Calculated properties

Compound, Space group, System, Method, Remark, Result
alpha-strontium phosphate, "R-3m, no. 166", -, DFT-r2SCAN, -, mean linear thermal expansion (100 K) 11.1 ppm/K; mean linear thermal expansion (200 K) 14.5 ppm/K; mean linear thermal expansion (300 K) 15.7 ppm/K; mean linear thermal expansion (400 K) 16.3 ppm/K; mean linear thermal expansion (500 K) 16.7 ppm/K; mean linear thermal expansion (700 K) 17.1 ppm/K
InGeTaO6, P-31c, electrons, HSE06 with spin–orbit coupling, -, Seebeck coefficient at 600 K (doping 1e+18 per cm³) -478 μV/K; Seebeck coefficient at 600 K (doping 1e+19 per cm³) -284 μV/K; Seebeck coefficient at 600 K (doping 1e+20 per cm³) -132 μV/K; Seebeck coefficient at 600 K (doping 1e+21 per cm³) -89 μV/K
β-hafnium nitride chloride, -, -, r2SCAN and r2SCAN+rVV10, -, static dielectric constant 10.4
SrZn(AsO4)(OH), P212121, -, DFT-r2SCAN, -, refractive indices for light polarised (along a) 1.780; refractive indices for light polarised (along b) 1.778; refractive indices for light polarised (along c) 1.800
GeOSe, "P2₁/c, no. 14", -, r2SCAN+rVV10 and r2SCAN, -, strongest infrared line 792 cm-1; strongest infrared line's intensity 545 km/mol; total infrared intensity 1587 km/mol; highest polar longitudinal frequency 926 cm-1
ZnIn₂SeS₃, "P2/m, no. 10", negative charge carriers (e⁻), r2SCAN with spin–orbit coupling, -, Seebeck coefficient at 600 K (doping 1e+18 per cm³) -410 μV/K; Seebeck coefficient at 600 K (doping 1e+19 per cm³) -232 μV/K; Seebeck coefficient at 600 K (doping 1e+20 per cm³) -140 μV/K; Seebeck coefficient at 600 K (doping 1e+21 per cm³) -74 μV/K
Ba₂SiSe₄, "P2₁/m, no. 11", -, r2SCAN+rVV10, -, mean phonon frequency (Ba) 79 cm-1; mean phonon frequency (Si) 373 cm-1; mean phonon frequency (Se) 129 cm-1
LuAuGe, "P6₃mc, no. 186", negative charge carriers (e⁻), r2SCAN with spin–orbit coupling, "The undoped crystal's own electrons and holes change the coefficient by 10 μV/K or more up to 10²¹ per cm³ at 300 K, up to 10²¹ at 600 K and up to 10²¹ at 900 K, and the second set's often at heavier doping and lower temperature too. Those values hang on the overlap, and on giving electrons and holes the same relaxation time. r2SCAN can close a real gap", Seebeck coefficient at 900 K (doping 1e+18 per cm³) -42 μV/K; Seebeck coefficient at 900 K (doping 1e+19 per cm³) -43 μV/K; Seebeck coefficient at 900 K (doping 1e+20 per cm³) -54 μV/K; Seebeck coefficient at 900 K (doping 1e+21 per cm³) -97 μV/K